Compound  Symmetry  experiment  Method  Result
SrAuAl  #62  -  anisotropic Eliashberg theory in r2SCAN  anisotropic Eliashberg Tc (r2SCAN) 0.0 K
AgGaGeSe4  #82  -  r²SCAN  clamped-ion dielectric permittivity ε(∞) 7.10; frequency of the lowest Γ-point optical mode 47 cm-1; highest phonon frequency at Γ with the non-analytical term correction 290 cm-1
Ba2ZrNb4O9  #123  -  r²SCAN  V/N 13.7 Å3/atom
SbTeBr  #62  -  r2SCAN+rVV10  V/N 32.8 Å3/atom
RbBi2  Fd-3m  -  r2SCAN+rVV10  V/N 36.3 Å3/atom
BC2N  #38  BC2N (phase not stated): band gap = 2.0 eV  HSE  calculated energy gap 1.55 eV
Sr7Ag3  #186  -  PBEsol, Reuss's bound at 300 K  PBEsol Reuss bulk modulus KR at room temperature 19.2 GPa
Li2GeS3  Cmc21  -  r²SCAN  clamped-ion dielectric permittivity ε(∞) 4.37; frequency of the lowest Γ-point optical mode 81 cm-1; highest phonon frequency at Γ with the non-analytical term correction 483 cm-1; polar coupling factor 1/ε(∞) − 1/ε(0) 0.0865
SbAsO3  Pbca  -  r2SCAN+rVV10  volumetric mass density 5.01 g cm⁻³; energy relative to the most stable decomposition products 32 meV atom⁻¹; E_coh per atom 4.24 eV per atom
BeCdSiP4  #82  -  r2SCAN+rVV10  net magnetic moment μ 0.00 μB/atom
CsLiSn2O3  #167  -  r2SCAN+rVV10  net magnetic moment μ 0.00 μB/atom
HgWO4  C2/c  -  r2SCAN with independent particles and HSE06's gap  ion-clamped dielectric constant within the independent-particle approximation (IPA) 4.72; Abbe number 25.2; variation of the optical absorption onset with polarisation 0.16 eV; optical absorption coefficient α at 589 nm 0.00 per μm
KPdH2  #123  -  r²SCAN  r2SCAN resistivity of a square wire of width 8 nm at room temperature 5.8 micro-ohm cm
SrZn2P2  #164  -  r2SCAN, of the electrons alone, at long wavelengths  n_max − n_min 0.092; index of refraction 3.090
CaTiN2  #59  -  an optimally tuned hybrid  calculated energy gap 1.86 eV
K3Na3(NO2)Br5  #8  -  r²SCAN  V/N 26.5 Å3/atom